Simulation summary

[r2SCAN] (001) Zr₃Y₄O₁₂ surface (space group P1̄), outermost layer 2 O, subsurface Zr: position of filled surface states above the valence band edge = 0.56 eV, direction-averaged surface stress (tensile positive) = -1.6 N/m
[r2SCAN] Pr2SiO4(CN2) (space group P-1), (100) surface, ending in N over Pr (remark: 4f levels left out): position of filled surface states above the valence band edge = 0.64 eV, offset of the empty surface band minimum below the bulk CBM = 0.26 eV, direction-averaged surface stress (tensile positive) = 0.3 N/m
[r2SCAN] (100) α-CoC₄N₆ surface, outermost layer N (out of 3 N), subsurface a half layer of C, 2 N (out of 3 N) and Co: position of filled surface states above the valence band edge = 0.21 eV, direction-averaged surface stress (tensile positive) = 0.2 N/m
[r2SCAN] (112) Hf₃Ba₈Sb₄O₂₄ surface (space group I4/mmm), outermost layer a half layer of Sb, subsurface Ba₄O₁₂: position of filled surface states above the valence band edge = 0.47 eV, direction-averaged surface stress (tensile positive) = 0.1 N/m
[r2SCAN] (101̄0) Al₅C₃N surface (space group P6₃/mmc), outermost layer Al₃C₂, subsurface Al₄C₂N₂: position of filled surface states above the valence band edge = 0.63 eV, direction-averaged surface stress (tensile positive) = 0.2 N/m
[r2SCAN] (101) MnNdPO surface (space group P4/nmm), outermost layer P, subsurface MnO (remark: 4f levels left out): position of filled surface states above the valence band edge = 0.26 eV, direction-averaged surface stress (tensile positive) = 0.9 N/m
[r2SCAN] (010) kappa-Al₂O₃ surface, outermost layer O, subsurface a half layer of O and Al: position of filled surface states above the valence band edge = 1.07 eV, offset of the empty surface band minimum below the bulk CBM = 1.42 eV, direction-averaged surface stress (tensile positive) = 1.6 N/m
[r²SCAN+U] (112) NiSO₄ surface (space group Cmcm), outermost layer O, subsurface O: position of filled surface states above the valence band edge = 0.43 eV, offset of the empty surface band minimum below the bulk CBM = 0.78 eV, direction-averaged surface stress (tensile positive) = 0.9 N/m
[r2SCAN] (112̄0) AlGaF₆ surface (space group R3̄), outermost layer 2 F, subsurface F: position of filled surface states above the valence band edge = 2.05 eV, direction-averaged surface stress (tensile positive) = -0.2 N/m
[r2SCAN] (111) UMgBa₂O₆ surface (space group Fm3̄m), outermost layer a half layer of Mg, subsurface BaO₃: position of filled surface states above the valence band edge = 0.25 eV, direction-averaged surface stress (tensile positive) = -1.3 N/m
[r2SCAN] (001) V₂NdK₃O₈ surface (space group P2₁/m), outermost layer O (out of KVO₂), subsurface KVO (out of KVO₂) and 2 O (remark: 4f levels left out): position of filled surface states above the valence band edge = 0.75 eV, direction-averaged surface stress (tensile positive) = 0.7 N/m
[r²SCAN+U] (0001) 6H-A NiBa₃Sb₂O₉ surface, outermost layer a half layer of Ni, subsurface BaO₃: position of filled surface states above the valence band edge = 0.22 eV, offset of the empty surface band minimum below the bulk CBM = 0.47 eV, direction-averaged surface stress (tensile positive) = -1.3 N/m
[r2SCAN] (103) CaB₂C₂ surface (space group I4/mcm), outermost layer BC, subsurface Ca: position of filled surface states above the valence band edge = 0.16 eV, direction-averaged surface stress (tensile positive) = 1.0 N/m
[r2SCAN] (110) MgO surface, outermost layer MgO, subsurface MgO: position of filled surface states above the valence band edge = 0.96 eV, offset of the empty surface band minimum below the bulk CBM = 1.96 eV, direction-averaged surface stress (tensile positive) = 1.0 N/m
[r2SCAN] YbTaO4 (space group P2/c), (001) surface, ending in half a plane of O over O, YbTa, O and 2 O: position of filled surface states above the valence band edge = 0.24 eV, offset of the empty surface band minimum below the bulk CBM = 0.19 eV, direction-averaged surface stress (tensile positive) = 3.5 N/m
[r2SCAN] (101̄0) hexagonal perovskite Ta₄Ba₅O₁₅ surface, outermost layer a half layer of O, subsurface Ba₂TaO₂: position of filled surface states above the valence band edge = 0.13 eV, direction-averaged surface stress (tensile positive) = -0.3 N/m
[r2SCAN] Ag2PdP2O7 (space group C2/c), (20-1) surface, ending in half a plane of PdO2 over O: position of filled surface states above the valence band edge = 0.16 eV, direction-averaged surface stress (tensile positive) = 0.5 N/m
[r2SCAN] KPrF4 (space group Pnma), (001) surface, ending in K over F: position of filled surface states above the valence band edge = 0.22 eV, direction-averaged surface stress (tensile positive) = 0.1 N/m
[r²SCAN+U] (100) aeschynite-type WCrYO₆ surface, outermost layer a half layer of O, subsurface a half layer of O, WO, Cr, O, Y, 2 O, 2 O, Y, O, Cr, WO, 2 O, 2 O and WO: position of filled surface states above the valence band edge = 0.23 eV, offset of the empty surface band minimum below the bulk CBM = 0.12 eV, direction-averaged surface stress (tensile positive) = 0.8 N/m
[r2SCAN] Sr3(BO3)2 (space group R-3c), (0001) surface, ending in BO3 over 3 Sr: position of filled surface states above the valence band edge = 0.28 eV, direction-averaged surface stress (tensile positive) = -0.2 N/m
[r²SCAN+U] (110) MnBa₂Si₂O₇ surface (space group C2/c), outermost layer O, subsurface O and BaSi: position of filled surface states above the valence band edge = 0.33 eV, offset of the empty surface band minimum below the bulk CBM = 0.29 eV, direction-averaged surface stress (tensile positive) = 0.7 N/m
[r²SCAN+U] (001) Fe₂GeO₅ surface (space group P1̄), outermost layer 2 O, subsurface Fe and O: position of filled surface states above the valence band edge = 0.33 eV, direction-averaged surface stress (tensile positive) = 1.7 N/m
[r2SCAN] (010) V₂BaO₆ surface (space group C2/m), outermost layer V2BaO6, subsurface V2BaO6: position of filled surface states above the valence band edge = 0.34 eV, direction-averaged surface stress (tensile positive) = 0.6 N/m
[r²SCAN+rVV10] (101̄) Sn₂Se₃S surface (space group P1̄), outermost layer Se (out of Sn₂Se₃), subsurface S, Sn₂Se₂ (out of Sn₂Se₃) and Sn₂Se₃: position of filled surface states above the valence band edge = 0.11 eV, direction-averaged surface stress (tensile positive) = 0.5 N/m
[r2SCAN] (101) MgCuLaSe₃ surface (space group P2₁/m), outermost layer Se, subsurface Mg: position of filled surface states above the valence band edge = 0.33 eV, direction-averaged surface stress (tensile positive) = -0.7 N/m
[r²SCAN+U] (112̄) V₂CrKO₇ surface (space group P2/c), outermost layer a half layer of O, subsurface a half layer of O and O: position of filled surface states above the valence band edge = 0.37 eV, direction-averaged surface stress (tensile positive) = 0.6 N/m
[r2SCAN] (010) Sn₇GeO₁₆ surface (space group Immm), outermost layer 4 O, subsurface Sn₇GeO₈: position of filled surface states above the valence band edge = 0.41 eV, direction-averaged surface stress (tensile positive) = 0.7 N/m
[r²SCAN+U] (100) Mn₂SiP₄O₁₄ surface (space group C2/c), outermost layer Mn, subsurface O: position of filled surface states above the valence band edge = 0.34 eV, offset of the empty surface band minimum below the bulk CBM = 0.22 eV, direction-averaged surface stress (tensile positive) = -2.4 N/m
[r²SCAN+U+rVV10] molysite (FeCl₃), (101̄4) face, outermost layer FeCl₂, subsurface Cl: position of filled surface states above the valence band edge = 0.25 eV, direction-averaged surface stress (tensile positive) = 0.0 N/m
[r2SCAN] (201̄) β-AlGaO₃ surface, outermost layer Ga, subsurface O: position of filled surface states above the valence band edge = 0.48 eV, direction-averaged surface stress (tensile positive) = -2.4 N/m
[r²SCAN+rVV10] Sr2YGaTe5 (space group Cmc21), (100) surface, ending in Sr2YGaTe5 over Sr2YGaTe5: position of filled surface states above the valence band edge = 0.15 eV, direction-averaged surface stress (tensile positive) = 0.2 N/m
[r²SCAN+U] (112) orthorhombic VCrO₄ surface (space group Cmcm), outermost layer a half layer of O, subsurface a half layer of O and O: position of filled surface states above the valence band edge = 0.92 eV, offset of the empty surface band minimum below the bulk CBM = 0.72 eV, direction-averaged surface stress (tensile positive) = 0.2 N/m